DFT results

At the r²SCAN+U level, Ni4SiO6 in Pmma shows a density ρ of 5.70 g/cm3 and an E_hull (compound itself excluded from the hull) of 42 meV atom⁻¹.

At the HSE level, TiSi2O6 in P-1 shows a computed band gap of 5.09 eV.

According to r²SCAN+rVV10, Pd6Ge2Te in Pnma has a ΔHf of -0.40 eV per atom.

At the r²SCAN+rVV10 level, the H interstitial (H_i) in zinc blende ZnTe shows a binding energy for single-H insertion of -1.95 eV, a relaxation volume of one H interstitial of 4.3 Å³ and a change in total magnetic moment of the cell on adding one H atom of 0.00 μ_B.

At the r²SCAN level, the (151) surface of NiPd5 in Cmmm shows a work function φ of 4.86 eV.

At the HSE level, GeAs2Te4 in P63mc shows a computed lowest direct bandgap of 0.58 eV.

At the HSE level, Ni2Cu2Zn3Ge in Pmmn shows a computed band gap of 0.00 eV.

At the r²SCAN level, the (110) surface of Cs2Cu2ThS4 in Pnnm shows a surface energy per unit area of 0.20 J/m2.